Computed values

crystal, symmetry, system, theory, remark, result, experiment
InGaAl3As5, Imm2, -, PBEsol, -, directionally averaged hole effective mass (harmonic mean) 0.164 m_e, -
hafnium zirconate, "Pc, no. 7", "+2% biaxial strain in the (100) plane, other dimensions held", PBEsol, -, directionally averaged hole effective mass (harmonic mean) 2.507 m_e; E(ε) − E(0) 13.14 meV atom⁻¹; average in-plane stress (tensile positive) 8.874 GPa, -
GeO8SiSn2, "Pmmm, no. 47", +1.6% uniaxial strain along [100], PBE, -, directionally averaged hole effective mass (harmonic mean) 1.648 m_e; E(ε) − E(0) 2.478 meV atom⁻¹; uniaxial stress (tension positive) 4.688 GPa, -
ZnGeN2, R-3m, -, PBE, -, directionally averaged hole effective mass (harmonic mean) 0.644 m_e; Hill shear modulus 82.73 GPa; Hill-averaged Young's modulus 217.0 GPa; second-order elastic constant C11 400.4 GPa; second-order elastic constant C12 115.2 GPa, -
PbSi3C4, P3m1, -, GFN1-xTB (tight binding), -, directionally averaged hole effective mass (harmonic mean) 1.504 m_e; Hill shear modulus 108.5 GPa; Hill-averaged Young's modulus 269.7 GPa; second-order elastic constant C11 336.8 GPa; second-order elastic constant C12 109.1 GPa, -
CaO6Sn2Sr, "Pmma, no. 51", Pmma order with 67% unlike pairs, LDA, -, directionally averaged hole effective mass (harmonic mean) 1.868 m_e; frequency of the highest optical mode at Γ in the computed cell 748.9 cm-1; energy relative to the ordered Imm2 structure 5.091 meV atom⁻¹, -
TiSi3O8, C2/m, on the lattice of GeSi3O8, r2SCAN, -, directionally averaged hole effective mass (harmonic mean) 1.407 m_e, -
AlGa2N3, "P3m1, no. 156", -, PBEsol, -, directionally averaged hole effective mass (harmonic mean) 0.600 m_e, -
t-zirconium oxide, -, on the lattice of SnO2, PBEsol, doubtful, directionally averaged hole effective mass (harmonic mean) 1.251 m_e, -
C2SiTi, "P6_3mc, no. 186", -1.5% uniaxial strain along [1-100], PBE, -, directionally averaged hole effective mass (harmonic mean) 0.530 m_e; E(ε) − E(0) 2.277 meV atom⁻¹; uniaxial stress (tension positive) -4.064 GPa, -
C2Cs2Pt, "P-3m1, no. 164", -2.25% biaxial strain in the (10-10) plane, AM05, doubtful, directionally averaged hole effective mass (harmonic mean) 0.297 m_e, -
CdTe2Zn, "P3m1, no. 156", +1.6% biaxial strain in the (0001) plane, PBE, -, directionally averaged hole effective mass (harmonic mean) 0.166 m_e; E(ε) − E(0) 3.416 meV atom⁻¹; average in-plane stress (tensile positive) 1.091 GPa, -
C4SiSn3, "P-43m, no. 215", -, r2SCAN, -, directionally averaged hole effective mass (harmonic mean) 0.503 m_e, -
In2Al3As5, R3m, -, r2SCAN+D3(BJ), -, directionally averaged hole effective mass (harmonic mean) 0.207 m_e, -
KMgSb, P4/nmm, -3% biaxial strain in the (110) plane, PBEsol, doubtful, directionally averaged hole effective mass (harmonic mean) 0.520 m_e, -
MgZn4S5, R3m, -, PBE, -, directionally averaged hole effective mass (harmonic mean) 0.446 m_e, -
GeO8Ti3, "P3m1, no. 156", "+2% biaxial strain in the (11-20) plane, other dimensions held", optB88-vdW, doubtful, directionally averaged hole effective mass (harmonic mean) 1.839 m_e, -
InScSe2Te, "R3m, no. 160", -, PBE+D3(BJ), doubtful: the gap is so narrow that the bands may be inverted, directionally averaged hole effective mass (harmonic mean) 0.404 m_e, -
Al2GaN4Sc, "P-42m, no. 111", +0.75% shear strain between [001] and [100], PBE, doubtful, directionally averaged hole effective mass (harmonic mean) 2.485 m_e, -
zinc-blende CdTe, F-43m, -, r2SCAN, -, directionally averaged hole effective mass (harmonic mean) 0.207 m_e, hole mass 0.63 m_e
Mg2GeSiO6, R3, "-3.6% biaxial strain in the (0001) plane, other dimensions held", PBEsol, -, directionally averaged hole effective mass (harmonic mean) 1.605 m_e; E(ε) − E(0) 45.04 meV atom⁻¹; average in-plane stress (tensile positive) -22.61 GPa, -
SnSi6C7, R3m, "-2.25% uniaxial strain along [0001], other dimensions held", GFN1-xTB (tight binding), -, directionally averaged hole effective mass (harmonic mean) 1.113 m_e, -
Mg4O8SiTi, "P3m1, no. 156", -, r2SCAN, -, directionally averaged hole effective mass (harmonic mean) 2.991 m_e, -
InSe, -, "sheet, +4% uniaxial strain along a shortest lattice vector, other dimensions held", PBE, -, "directionally averaged hole effective mass (harmonic mean) 0.716 m_e; E(ε) − E(0) 7.447 meV atom⁻¹; σ_2D (uniaxial, tensile positive) 0.977 N/m", -